* hydrogenated amorphous silicon carbonitride (a-SiCN:H, 39 at.% H, Si36N22C28H54 cell), reaction Si-N + H2S → Si-SH + H-N of one molecule with one Si-N bond, at one 1.75 Å bond picked as typical, with the attacked Si bonded to 1 N and 3 C, and the leaving N to 3 Si at angles of 119° and 143° to the bond, with the molecule beside it, before it reacts: r²SCAN+rVV10 (remark: the glass is a bond-switching model) interatomic distance from the attacked Si center to the leaving-group N 1.75 Å, d(Si–S) between the attacked atom and the S from the molecule 4.37 Å, distance between the S of the molecule and the transferred H 1.36 Å, distance of the transferred hydrogen atom from the leaving nitrogen atom 4.83 Å
* Cu substituting for Al at the Σ5 (310)[001] symmetric tilt grain boundary in IrAl with the CsCl structure, most stable site, one solute atom per 0.85 nm²: DFT-r2SCAN distance from the Cu solute to the nearest Al atom 2.36 Å, distance from the Cu solute to the nearest Ir atom 2.61 Å, Bader charge of the copper solute -0.02 e, Voronoi volume of the Cu solute 14.5 Å3
* decomposition of surface-bound CH3CHC(C)O to surface-bound CH2CHC(C)O and hydrogen adatom on Ru(10-15): optB88-vdW//rev-vdW-DF2 (remark: not checked against measurements) reaction energy at infinite separation of the adsorbed species -0.21 eV
* bare Al(100) following oxygen adsorption, 12.6 × 10¹⁴ cm⁻² O added, 1.27 nm² cell: r²SCAN+rVV10 (remark: a rebuilt layer, which a real surface needn't reach) mean net atomic charge (Bader) of added O with 3 Al neighbours -1.75 e, r(O-Al), average bond length for added O atoms bonded to 3 Al 1.843 Å
* amorphous phase of Ir20Si80, melt-quenched, atoms at rest: PBEsol + Kubo-Greenwood (remark: the same calculation in r2SCAN missed its lab check on glasses; the true value may be far higher, owing to localization; such Si-rich glasses come out far too low; not fully relaxed; a learned potential made the glass) electrical resistivity in the T → 0 limit 322 μΩ cm
* gas-phase reaction NbH(OEt)4 → Nb(OEt)3 + EtOH: transition-state theory on PBE0-D3(BJ) (remark: not checked against measurements; the saddle lies below the separated products) log10 k_uni (s⁻¹) in the high-pressure limit at 200 °C -8.4, log10 k_uni (s⁻¹) in the high-pressure limit at 300 °C -4.5, log10 k_uni (s⁻¹) in the high-pressure limit at 400 °C -1.8
* bare Ag(111) substrate, ordered monolayer of the carboxylic acid C5H10O2 (R-COOH → RCOO* + ½ H2, R = butyl): rev-vdW-DF2 (remark: not checked against measurements; a small difference, which magnifies errors) differential reaction energy per molecule from 3.97 to 4.63 molecules/nm² (negative = favorable) 0.1 eV, differential reaction energy per molecule from 4.63 to 5.56 molecules/nm² (negative = favorable) -0.9 eV
* gaseous tetrakis(trifluorophosphine)platinum (Pt(PF3)4), F atom (bonded to P; one of 12 alike), isolated molecule: r²SCAN on r²SCAN+rVV10 geometries atoms-in-molecules (AIM) charge on F in the ground state -0.80 e, q_Bader(F) with the core hole (hole charge included) -0.02 e
* the aqueous cleavage of the Ga-O bond of Ga(OH)2(H2O)-OZn(OH)(H2O)2 (a cluster model of an oxide of In, Ga, Zn or Sn, such as IGZO or ITO) by oxalic acid, 3 further explicit waters, etchant at 1 mol/L, a path on which the metal first binds the new group: PBE0-D3(BJ)/SMD//B3LYP-D4 (remark: this method missed its lab check; no saddle was found, so a constrained structure stands in for it; includes the metal's uptake of water; the metal may hold too few waters; forms with a further bridge, which can be much lower, were left out) Gibbs free energy of TS2 (Ga–O bond formation) relative to the separated reactants at 25 °C -45.2 kJ mol⁻¹, ΔG‡ of TS4 (Ga–O bond scission) measured from the separated reactants at 25 °C -35.4 kJ mol⁻¹
* native oxide of Co metal (wurtzite CoO(0001) model, 5.7 bridging OH groups per nm²), reaction [C4H9S]* + Ru(EtCp)2 → EtCp* + [C4H9S]Ru(EtCp) (Ru(EtCp)2 = bis(ethylcyclopentadienyl)ruthenium) at a full inhibitor layer of butanethiol (bound by BuSH + OH* → C4H9S* + H2O; 5.7 per nm²), less one molecule per cell,, 1.40 nm² cell, gas at 10 Pa: transition-state theory on HSE06-D3(BJ)//r²SCAN+rVV10 (remark: not checked against measurements; from a constrained structure, not a true saddle; the final products' energy is unknown; with estimated vibrations) log10 of the net rate per site in s⁻¹ at 150 °C, for this reaction in the absence of competing ones -77.9, log10 of the net rate per site in s⁻¹ at 250 °C, for this reaction in the absence of competing ones -63.2, log10 of the net rate per site in s⁻¹ at 350 °C, for this reaction in the absence of competing ones -53.2
* isolated neutral Cs–Au atom pair, lowest electronic state found, relative to the separate atoms: scalar-relativistic Hartree-Fock (remark: not checked against measurements) two-body interaction energy at 1.5 Å separation 43.36 eV, two-body interaction energy at 1.6 Å separation 29.10 eV, two-body interaction energy at 1.8 Å separation 13.27 eV, two-body interaction energy at 2 Å separation 6.091 eV, two-body interaction energy at 2.2 Å separation 2.661 eV, two-body interaction energy at 2.4 Å separation 0.884 eV
* interstitial N at the coincidence interface of tetragonal MoSi2(110) with N-terminated wurtzite AlN(000-1), one solute atom per 0.71 nm², matched at 4:9 surface cells, rotated by 0.1°, AlN strained by -2.8% and -3.1%: RPBE (remark: the same calculation in r2SCAN missed its lab check; an idealized interface, with no sites tried inside the AlN; the conductor would break within itself first; the fracture surfaces are metastable; includes a transfer of charge that parted faces wouldn't have) ΔW_sep per solute atom (Rice-Wang), solute on the AlN fracture surface, negative for embrittlement -0.45 eV
* pristine amorphous HfO2, reaction SiMe3(NMe2) → SiMe3* + NMe2* (SiMe3(NMe2) = (dimethylamino)trimethylsilane), 1.19 nm² cell: HSE06-D3(BJ)//r²SCAN+rVV10 (remark: r2SCAN+rVV10 missed its lab check on barriers; a lower path may exist; one patch of a glass that a learned potential made) barrier height measured from the adsorbed state 0.80 eV, apparent activation energy relative to the separated reactants -1.14 eV
* the reaction MoH(CO)3* → Mo(CO)3* + H* on Mo(110): r²SCAN+rVV10//rev-vdW-DF2 (remark: this method puts whole depositions too far uphill) reaction energy at infinite separation of the adsorbed species -0.54 eV
* 3C-SiC (space group F-43m) with 1.56% of the C atoms replaced by Sn (7.6×10²⁰ cm⁻³), periodic array of neutral dopants, at the undoped r2SCAN lattice, no spin-orbit coupling: DFT-r2SCAN (remark: not checked against measurements) calculated mean energy of the second-lowest impurity band in the gap (above the valence band edge) 0.99 eV, calculated bottom of the second-lowest impurity band in the gap (above the valence band edge) 0.83 eV, calculated top of the second-lowest impurity band in the gap (above the valence band edge) 1.16 eV, filling of the second-lowest impurity band in the gap 100 %, share on Sn of the second-lowest impurity band in the gap 32 %, share on Sn's neighbors of the second-lowest impurity band in the gap 19 %
* reaction Ti(CH3CH(CH3)O)4(NH2)* + H* → Ti(CH3CH(CH3)O)3(NH2)* + CH3CH(CH3)OH* on N/Ti-terminated TiN(100): harmonic transition-state theory on rev-vdW-DF2 (remark: this method missed its lab check on barriers; the saddle is only one stage's, and another may be higher; the barrier may be too low, as DFT didn't follow the whole path; DFT didn't follow the whole path) log10 of the forward rate constant in site⁻¹ s⁻¹ at 200 °C and unit coverages -2.5, log10 of the forward rate constant in site⁻¹ s⁻¹ at 300 °C and unit coverages 0.4, log10 of the forward rate constant in site⁻¹ s⁻¹ at 400 °C and unit coverages 2.4, log10(k_rev/s⁻¹) at 300 °C, per site at unit coverages 3.2